First-principles data

Task: estimate the r2SCAN-D4/SMD//B3LYP-D4 result for the aqueous cleavage of the Si-N bond of SiF3-N(SiH3)2 (a cluster model of silicon nitride) by NH2OH (by its O) (3 further explicit waters, etchant at 1 mol/L, associative path) (remark: this method missed its lab check).
Answer: Gibbs free energy of the reactant complex relative to the separated reactants at 25 °C 25.7 kJ mol⁻¹, Gibbs free energy of the first transition state (Si-O bond formation and H transfer) relative to the separated reactants at 25 °C 37.8 kJ mol⁻¹, Gibbs free energy of the first intermediate (adduct) relative to the separated reactants at 25 °C -27.9 kJ mol⁻¹, ΔG(TS2, 2 H transfers) vs. separated reactants at 25 °C 21.6 kJ mol⁻¹, Gibbs free energy change from the separated reactants to the second intermediate, an adduct, at 25 °C 8.6 kJ mol⁻¹ and G(TS3, Si-O forming) − G(separated reactants) at 25 °C 30.4 kJ mol⁻¹

Task: estimate the LC-ωPBE-D3(BJ)/SMD//B3LYP-D4 result for aqueous Si–N bond cleavage in Si(NHSiH₃)₃-NH₂ (Si3N4 cluster model) by H2O with the assistance of H₂SO₄ (3 further explicit waters, etchant at 1 mol/L, its parts already together, associative path) (remark: this method missed its lab check).
Answer: Gibbs free energy of the reactant complex relative to the separated reactants at 25 °C -27.3 kJ mol⁻¹, Gibbs free energy change at 25 °C from the separated reactants to transition state 1 (Si-O bond-forming step) 10.5 kJ mol⁻¹, Gibbs free energy of the first intermediate (adduct) relative to the separated reactants at 25 °C -5.6 kJ mol⁻¹, relative Gibbs energy of TS2 (hydrogen transfer, 25 °C, separated reactants as zero) 2.4 kJ mol⁻¹, Gibbs free energy change from the separated reactants to the second intermediate, an adduct, at 25 °C -9.6 kJ mol⁻¹ and Gibbs free energy of the third intermediate (adduct) relative to the separated reactants at 25 °C -46.9 kJ mol⁻¹

Q: What does ωB97M-V/C-PCM//B3LYP-D4 give for aqueous-phase scission of the tungsten–oxygen bond in WO₂(OH)-OWO₂OH (a molecular model for WO₃) by H₃PO₄ (3 further explicit waters, etchant at 1 mol/L, a path on which the metal first binds the new group) (remark: this method missed its lab check; includes the metal's uptake of water; the metal may hold too few waters; forms with a further bridge, which can be much lower, were left out)?
A: The Gibbs free energy of the reactant complex relative to the separated reactants at 25 °C is -50.4 kJ mol⁻¹, the Gibbs free energy change at 25 °C from the separated reactants to transition state 1 (W-O bond-forming step) is -57.6 kJ mol⁻¹, the free energy of intermediate 1 (bond not yet cleaved, new ligand other than water bound to the metal) at 25 °C with respect to the separated reactants is -70.5 kJ mol⁻¹, the G_rel(TS2) at 25 °C (W–O bond making, isolated reactants = 0) is -39.9 kJ mol⁻¹, the ΔG(IM2) relative to isolated reactants (bond unbroken, new metal-bound group other than H₂O, T = 25 °C) is -49.9 kJ mol⁻¹ and the Gibbs energy ΔG of the post-reactive complex relative to the reactants at infinite separation (25 °C) is 0.2 kJ mol⁻¹.

Q: What does ωB97M-V/C-PCM//B3LYP-D4 give for the aqueous cleavage of the Si-O bond of Si(OSi(OH)3)(OH)2-OSi(OH)3 (a cluster model of SiO2) by OH⁻ (3 further explicit waters, etchant at 1 mol/L, associative path) (remark: this method missed its lab check)?
A: The Gibbs free energy of the reactant complex relative to the separated reactants at 25 °C is -48.2 kJ mol⁻¹, the Gibbs free energy of the first transition state (Si-O bond formation and H transfer) relative to the separated reactants at 25 °C is 1.2 kJ mol⁻¹, the Gibbs free energy change for forming the intermediate adduct from the separated reactants at 25 °C is -16.1 kJ mol⁻¹, the free energy of the second transition state (Si–O bond breaking) relative to the isolated reactants at 25 °C is -1.1 kJ mol⁻¹ and the Gibbs energy ΔG of the post-reactive complex relative to the reactants at infinite separation (25 °C) is -32.1 kJ mol⁻¹.

Task: estimate the ωB97M-V/C-PCM//B3LYP-D4 result for the aqueous cleavage of the Si-Ge bond of Si(GeH3)2F-GeH3 (a cluster model of SiGe) by F⁻ (3 further explicit waters, etchant at 1 mol/L, associative path) (remark: this method missed its lab check).
Answer: Gibbs free energy of the reactant complex relative to the separated reactants at 25 °C 31.2 kJ mol⁻¹, Gibbs free energy of the first intermediate (adduct) relative to the separated reactants at 25 °C 1.6 kJ mol⁻¹, free energy of the second transition state (Si–Ge bond breaking) relative to the isolated reactants at 25 °C 32.0 kJ mol⁻¹, G_rel of intermediate 2 after bond scission and attachment of a new group to the center (25 °C, reference: separated reactants) 26.7 kJ mol⁻¹, G(Int3) − G(separated reactants) at 25 °C (Int3: bond cleaved, new group on the centre) 33.2 kJ mol⁻¹ and fourth transition-state free energy with respect to infinitely separated reactants (hydrogen transfer, 25 °C) 39.5 kJ mol⁻¹

Q: What does ωB97M-V/C-PCM//B3LYP-D4 give for the aqueous cleavage of the Ti-N bond of Ti(OOH)(OH)2-NHTi(OH)3 (a cluster model of titanium nitride in peroxide) by HF2⁻ (3 further explicit waters, etchant at 1 mol/L, a path on which the metal first binds the new group) (remark: this method missed its lab check; includes the metal's uptake of water; the metal may hold too few waters; forms with a further bridge, which can be much lower, were left out)?
A: The Gibbs free energy of the reactant complex relative to the separated reactants at 25 °C is 3.4 kJ mol⁻¹, the Gibbs free energy of the first transition state (Ti-F bond formation and H transfer) relative to the separated reactants at 25 °C is 21.5 kJ mol⁻¹, the free energy of intermediate 1 (bond not yet cleaved, new ligand other than water bound to the metal) at 25 °C with respect to the separated reactants is -14.2 kJ mol⁻¹, the G_rel(TS2) at 25 °C (Ti–F bond making, isolated reactants = 0) is 1.1 kJ mol⁻¹, the ΔG(IM2) relative to isolated reactants (bond unbroken, new metal-bound group other than H₂O, T = 25 °C) is -69.3 kJ mol⁻¹ and the ΔG(TS3, Ti–N cleavage) vs. separated reactants at 25 °C is -55.2 kJ mol⁻¹.

Task: estimate the ωB97M-V/C-PCM//B3LYP-D4 result for Si-O bond hydrolysis (Ti silicate cluster: Si(OH)₃-OTi(OH)₃, acid: H₃O⁺, solvent: water) (3 further explicit waters, etchant at 1 mol/L, associative path) (remark: this method missed its lab check; includes the metal's uptake of water; the metal may hold too few waters; forms with a further bridge, which can be much lower, were left out).
Answer: Gibbs free energy of the reactant complex relative to the separated reactants at 25 °C 23.2 kJ mol⁻¹, Gibbs free energy change at 25 °C from the separated reactants to transition state 1 (Si-O bond-forming step) 73.2 kJ mol⁻¹, Gibbs free energy of the first intermediate (adduct) relative to the separated reactants at 25 °C 36.5 kJ mol⁻¹, Gibbs free energy change from the separated reactants to the second intermediate, an adduct, at 25 °C 67.3 kJ mol⁻¹, ΔG(TS3, Si–O cleavage) vs. separated reactants at 25 °C 64.9 kJ mol⁻¹ and Gibbs energy ΔG of the post-reactive complex relative to the reactants at infinite separation (25 °C) 33.4 kJ mol⁻¹

Task: estimate the DLPNO-CCSD(T)/CBS//B3LYP-D4 plus ωB97M-V/SMD solvation result for the aqueous cleavage of the Si-Si bond of SiH3-SiH3 (a cluster model of silicon) by water (helped by HF) (3 further explicit waters, etchant at 1 mol/L, direct path with no adduct) (remark: this method missed its lab check).
Answer: Gibbs free energy of the reactant complex relative to the separated reactants at 25 °C 30.5 kJ mol⁻¹, transition-state free energy relative to infinitely separated reactants at 25 °C (Si–O bond forms as Si–Si bond breaks, with 5 H transfers) 152.8 kJ mol⁻¹ and Gibbs energy ΔG of the post-reactive complex relative to the reactants at infinite separation (25 °C) -41.5 kJ mol⁻¹

Task: estimate the LC-ωPBE-D3(BJ)/SMD//B3LYP-D4 result for HCl attack on Ga(OH)₂(H₂O)–OZn(OH)(H₂O)₂ with rupture of the Ga–O bond in aqueous solution (molecular model of indium, gallium, zinc or tin oxides such as IGZO or ITO) (3 further explicit waters, etchant at 1 mol/L, its parts already together, a path on which the metal first binds the new group) (remark: this method missed its lab check; includes the metal's uptake of water; the metal may hold too few waters; forms with a further bridge, which can be much lower, were left out).
Answer: Gibbs free energy of the reactant complex relative to the separated reactants at 25 °C -55.1 kJ mol⁻¹, Gibbs free energy change at 25 °C from the separated reactants to transition state 1 (Ga-Cl bond-forming step) -27.8 kJ mol⁻¹, free energy at 25 °C of the intermediate with the bond unbroken and a new non-aqua ligand on the metal centre, relative to the isolated reactants -50.5 kJ mol⁻¹, free energy of the second transition state (Ga–O bond breaking) relative to the isolated reactants at 25 °C -15.4 kJ mol⁻¹ and Gibbs energy ΔG of the post-reactive complex relative to the reactants at infinite separation (25 °C) -24.1 kJ mol⁻¹

Task: estimate the LC-ωPBE-D3(BJ)/SMD//B3LYP-D4 result for the aqueous cleavage of the Si-C bond of Si(OH)3-C≡CH (a cluster model of a low-k film, as made or after a plasma) by OH⁻ (3 further explicit waters, etchant at 1 mol/L, associative path) (remark: this method missed its lab check).
Answer: Gibbs free energy of the reactant complex relative to the separated reactants at 25 °C -16.0 kJ mol⁻¹, Gibbs free energy of the first transition state (Si-O bond formation and H transfer) relative to the separated reactants at 25 °C 41.9 kJ mol⁻¹, Gibbs free energy change for forming the intermediate adduct from the separated reactants at 25 °C 3.1 kJ mol⁻¹, G(TS2) − ΣG(isolated reactants) for Si–C bond breaking with H transfer at 25 °C 30.9 kJ mol⁻¹ and Gibbs energy ΔG of the post-reactive complex relative to the reactants at infinite separation (25 °C) -63.3 kJ mol⁻¹

Task: estimate the PBE0-D3(BJ)/SMD//B3LYP-D4 result for the Ge-H oxidation step for SiGe in aqueous PAA (peracetic acid) modeled with the Ge(SiH₃)₂F-H cluster (3 further explicit waters, etchant at 1 mol/L, multistep oxidation) (remark: this method missed its lab check).
Answer: Gibbs free energy of the reactant complex relative to the separated reactants at 25 °C 22.4 kJ mol⁻¹, Gibbs free energy change for forming the intermediate adduct from the separated reactants at 25 °C 24.7 kJ mol⁻¹, Gibbs energy of the second transition state relative to the separated reactants (Ge-O forms, H-O forms, Ge-H breaks and O-O breaks, 25 °C) 99.8 kJ/mol and Gibbs energy ΔG of the post-reactive complex relative to the reactants at infinite separation (25 °C) -363.1 kJ mol⁻¹

Q: What does PBE0-D3(BJ)/SMD//B3LYP-D4 give for the aqueous etching reaction in which HF acts with ethanoic acid to split the Si–N bond of Si(OH)₃-NHSiH₃ (a model cluster for Si3N4) (3 further explicit waters, etchant at 1 mol/L, its parts already together, associative path) (remark: this method missed its lab check)?
A: The Gibbs free energy of the reactant complex relative to the separated reactants at 25 °C is 19.4 kJ mol⁻¹, the Gibbs free energy change at 25 °C from the separated reactants to transition state 1 (Si-F bond-forming step) is 36.8 kJ mol⁻¹, the Gibbs free energy change for forming the intermediate adduct from the separated reactants at 25 °C is -7.3 kJ mol⁻¹, the free energy of the second transition state (Si–N bond breaking) relative to the isolated reactants at 25 °C is 5.0 kJ mol⁻¹ and the Gibbs energy ΔG of the post-reactive complex relative to the reactants at infinite separation (25 °C) is -46.5 kJ mol⁻¹.

Q: What does LC-ωPBE-D3(BJ)/SMD//B3LYP-D4 give for the Ge-O bond-breaking step in wet etching of GeO₂ (modeled by the Ge(OH)₃-OGe(OH)₃ cluster) by liquid water (3 further explicit waters, in pure water, associative path) (remark: this method missed its lab check)?
A: The Gibbs free energy of the reactant complex relative to the separated reactants at 25 °C is 4.7 kJ mol⁻¹, the Gibbs free energy of the first intermediate (adduct) relative to the separated reactants at 25 °C is 35.4 kJ mol⁻¹, the Gibbs free energy change from the separated reactants to the second intermediate, an adduct, at 25 °C is 52.1 kJ mol⁻¹, the Gibbs free energy of the third intermediate (adduct) relative to the separated reactants at 25 °C is 33.8 kJ mol⁻¹, the Gibbs free energy change at 25 °C on going from the separated reactants to transition state 4 (breaking of the Ge-O bond) is 37.0 kJ mol⁻¹ and the Gibbs energy ΔG of the post-reactive complex relative to the reactants at infinite separation (25 °C) is 12.8 kJ mol⁻¹.

Q: What does ωB97M-V/SMD//B3LYP-D4 give for the hydrolysis of the Si–F bond in Si(SiH₃)₃–F (a cluster model of halogen-etched silicon) in aqueous solution (6 further explicit waters, in pure water, associative path) (remark: this method missed its lab check)?
A: The Gibbs free energy of the reactant complex relative to the separated reactants at 25 °C is 18.4 kJ mol⁻¹, the Gibbs free energy change for forming the intermediate adduct from the separated reactants at 25 °C is 23.3 kJ mol⁻¹, the Gibbs energy of the Si–F cleavage/H-transfer transition state TS2 at 25 °C relative to the reactants at infinite separation is 62.3 kJ mol⁻¹ and the Gibbs energy ΔG of the post-reactive complex relative to the reactants at infinite separation (25 °C) is 26.7 kJ mol⁻¹.

Task: estimate the r2SCAN-D4/SMD//B3LYP-D4 result for aqueous-phase scission of the silicon–nitrogen bond in Si(CH₃)₂(NH₂)-NHSiH₃ (a molecular model for SiCN) by H₃PO₄ (3 further explicit waters, etchant at 1 mol/L, associative path) (remark: this method missed its lab check).
Answer: Gibbs free energy of the reactant complex relative to the separated reactants at 25 °C -21.4 kJ mol⁻¹, Gibbs free energy change at 25 °C from the separated reactants to transition state 1 (Si-O bond-forming step) 10.5 kJ mol⁻¹, Gibbs free energy of the first intermediate (adduct) relative to the separated reactants at 25 °C -15.0 kJ mol⁻¹, relative Gibbs energy of TS2 (hydrogen transfer, 25 °C, separated reactants as zero) -8.4 kJ mol⁻¹, Gibbs free energy change from the separated reactants to the second intermediate, an adduct, at 25 °C -38.6 kJ mol⁻¹ and ΔG(TS3, Si–N cleavage) vs. separated reactants at 25 °C -30.6 kJ mol⁻¹

Q: What does LC-ωPBE-D3(BJ)/SMD//B3LYP-D4 give for the Si(NHSiH₃)₂(NH₂)-NH₂ + HF reaction in water (Si–N bond breaking, silicon nitride cluster model) (3 further explicit waters, etchant at 1 mol/L, associative path) (remark: this method missed its lab check)?
A: The Gibbs free energy of the reactant complex relative to the separated reactants at 25 °C is -7.2 kJ mol⁻¹, the Gibbs free energy change at 25 °C from the separated reactants to transition state 1 (Si-F bond-forming step) is 13.9 kJ mol⁻¹, the Gibbs free energy of the first intermediate (adduct) relative to the separated reactants at 25 °C is -48.0 kJ mol⁻¹, the Gibbs free energy change from the separated reactants to the second intermediate, an adduct, at 25 °C is -45.3 kJ mol⁻¹, the free energy of the second transition state (Si–N bond breaking) relative to the isolated reactants at 25 °C is -21.6 kJ mol⁻¹ and the Gibbs energy ΔG of the post-reactive complex relative to the reactants at infinite separation (25 °C) is -87.7 kJ mol⁻¹.

Q: What does r2SCAN-D4/SMD//B3LYP-D4 give for aqueous-phase scission of the germanium–tellurium bond in GeH₂(OH)-TeGeH₃ (a molecular model for GeTe) by HF (3 further explicit waters, etchant at 1 mol/L, associative path) (remark: this method missed its lab check)?
A: The Gibbs free energy of the reactant complex relative to the separated reactants at 25 °C is 16.3 kJ mol⁻¹, the ΔG_TS1 vs. isolated reactants (Ge–F bond making plus 2 H transfers, T = 25 °C) is 47.1 kJ mol⁻¹, the Gibbs free energy change for forming the intermediate adduct from the separated reactants at 25 °C is 44.7 kJ mol⁻¹, the free energy of the second transition state (Ge–Te bond breaking) relative to the isolated reactants at 25 °C is 61.8 kJ mol⁻¹ and the Gibbs energy ΔG of the post-reactive complex relative to the reactants at infinite separation (25 °C) is 48.2 kJ mol⁻¹.

Task: estimate the ωB97M-V/SMD//B3LYP-D4 result for the aqueous cleavage of the B-O bond of B(OH)2-OH by H2O2 (keeping its O-O bond) (3 further explicit waters, etchant at 1 mol/L, associative path) (remark: this method missed its lab check).
Answer: Gibbs free energy of the reactant complex relative to the separated reactants at 25 °C 24.8 kJ mol⁻¹, Gibbs free energy of the first intermediate (adduct) relative to the separated reactants at 25 °C 62.0 kJ mol⁻¹, Gibbs free energy change from the separated reactants to the second intermediate, an adduct, at 25 °C 47.0 kJ mol⁻¹, ΔG(TS3, B–O cleavage) vs. separated reactants at 25 °C 52.7 kJ mol⁻¹ and Gibbs energy ΔG of the post-reactive complex relative to the reactants at infinite separation (25 °C) 29.2 kJ mol⁻¹

Task: estimate the DLPNO-CCSD(T)/CBS//B3LYP-D4 plus ωB97M-V/SMD solvation result for rupture of the silicon–carbon bond of the low-k organosilicate model compound Si(OH)₃-CH₃ by the combined action of HF and H₃O⁺ in an aqueous medium (3 further explicit waters, etchant at 1 mol/L, its parts already together, associative path) (remark: this method missed its lab check).
Answer: Gibbs free energy of the reactant complex relative to the separated reactants at 25 °C 25.0 kJ mol⁻¹, ΔG_TS1 vs. isolated reactants (Si–F bond making plus 3 H transfers, T = 25 °C) 73.1 kJ mol⁻¹, Gibbs free energy change for forming the intermediate adduct from the separated reactants at 25 °C 17.1 kJ mol⁻¹, free energy of the second transition state (Si–C bond breaking, 2 hydrogen transfers) with respect to the isolated reactants at 25 °C 165.7 kJ mol⁻¹ and Gibbs energy ΔG of the post-reactive complex relative to the reactants at infinite separation (25 °C) -94.6 kJ mol⁻¹

Q: What does ωB97M-V/C-PCM//B3LYP-D4 give for aqueous Si-Ge scission with F⁻ as the etching species (SiF₃-GeH₃ cluster for SiGe) (3 further explicit waters, etchant at 1 mol/L, associative path) (remark: this method missed its lab check)?
A: The Gibbs free energy of the reactant complex relative to the separated reactants at 25 °C is 43.8 kJ mol⁻¹, the Gibbs free energy of the first intermediate (adduct) relative to the separated reactants at 25 °C is -28.8 kJ mol⁻¹, the G_rel(TS2) at 25 °C (Si–O bond making, isolated reactants = 0) is -16.2 kJ mol⁻¹, the Gibbs free energy change from the separated reactants to the second intermediate, an adduct, at 25 °C is -22.2 kJ mol⁻¹, the ΔG(TS3, Si–Ge cleavage) vs. separated reactants at 25 °C is 23.6 kJ mol⁻¹ and the G(Int3) − G(separated reactants) at 25 °C (Int3: bond cleaved, new group on the centre) is -5.2 kJ mol⁻¹.

Q: What does ωB97M-V/SMD//B3LYP-D4 give for the aqueous cleavage of the Ge-Si bond of GeH-Si at a corner of a ten-atom cage cut from silicon and capped with H, as on a (111) face, with Si elsewhere (a cluster model of SiGe) by water (3 further explicit waters, in pure water, direct path with no adduct) (remark: this method missed its lab check)?
A: The Gibbs free energy of the reactant complex relative to the separated reactants at 25 °C is 20.2 kJ mol⁻¹, the G(TS1) − G(separated reactants) for Ge-O formation and Ge-Si cleavage at 25 °C is 195.2 kJ mol⁻¹, the Gibbs free energy of the intermediate (bond cleaved, new group on the central atom) relative to the separated reactants at 25 °C is 178.7 kJ mol⁻¹ and the Gibbs energy ΔG of the post-reactive complex relative to the reactants at infinite separation (25 °C) is 44.2 kJ mol⁻¹.

Task: estimate the ωB97M-V/SMD//B3LYP-D4 result for the aqueous cleavage of the Sn-O bond of Sn(OH)3-OSn(OH)3 (a cluster model of SnO2) by oxalic acid (3 further explicit waters, etchant at 1 mol/L, a path on which the metal first binds the new group) (remark: this method missed its lab check; includes the metal's uptake of water; the metal may hold too few waters; forms with a further bridge, which can be much lower, were left out).
Answer: Gibbs free energy of the reactant complex relative to the separated reactants at 25 °C -39.6 kJ mol⁻¹, Gibbs free energy of the first transition state (Sn-O bond formation and H transfer) relative to the separated reactants at 25 °C -27.5 kJ mol⁻¹, free energy of intermediate 1 (bond not yet cleaved, new ligand other than water bound to the metal) at 25 °C with respect to the separated reactants -75.4 kJ mol⁻¹, relative Gibbs energy of TS2 (hydrogen transfer, 25 °C, separated reactants as zero) -66.4 kJ mol⁻¹, ΔG(IM2) relative to isolated reactants (bond unbroken, new metal-bound group other than H₂O, T = 25 °C) -66.6 kJ mol⁻¹ and G(TS3, Sn-O forming) − G(separated reactants) at 25 °C -64.1 kJ mol⁻¹

Q: What does LC-ωPBE-D3(BJ)/SMD//B3LYP-D4 give for the aqueous cleavage of the Si-O bond of Si-OH at a corner of the cage Si4O6, whose other corners bear H (a cluster model of SiO2) by HF (3 further explicit waters, etchant at 1 mol/L, associative path) (remark: this method missed its lab check)?
A: The Gibbs free energy of the reactant complex relative to the separated reactants at 25 °C is 24.7 kJ mol⁻¹, the Gibbs free energy change at 25 °C from the separated reactants to transition state 1 (Si-F bond-forming step) is 44.5 kJ mol⁻¹, the Gibbs free energy of the first intermediate (adduct) relative to the separated reactants at 25 °C is 28.2 kJ mol⁻¹, the relative Gibbs energy of TS2 (hydrogen transfer, 25 °C, separated reactants as zero) is 27.6 kJ mol⁻¹, the Gibbs free energy change from the separated reactants to the second intermediate, an adduct, at 25 °C is 18.4 kJ mol⁻¹ and the G(TS3, Si-O forming) − G(separated reactants) at 25 °C is 35.6 kJ mol⁻¹.

Task: estimate the ωB97M-V/SMD//B3LYP-D4 result for aqueous-phase scission of the silicon–nitrogen bond in Si(OH)₃-NHCH₃ (a molecular model for SiCN) by H₃PO₄ (3 further explicit waters, etchant at 1 mol/L, associative path) (remark: this method missed its lab check).
Answer: Gibbs free energy of the reactant complex relative to the separated reactants at 25 °C -17.5 kJ mol⁻¹, Gibbs free energy change at 25 °C from the separated reactants to transition state 1 (Si-O bond-forming step) -5.4 kJ mol⁻¹, Gibbs free energy change for forming the intermediate adduct from the separated reactants at 25 °C -39.2 kJ mol⁻¹, Gibbs energy of the Si–N cleavage/H-transfer transition state TS2 at 25 °C relative to the reactants at infinite separation -9.8 kJ mol⁻¹ and Gibbs energy ΔG of the post-reactive complex relative to the reactants at infinite separation (25 °C) -80.6 kJ mol⁻¹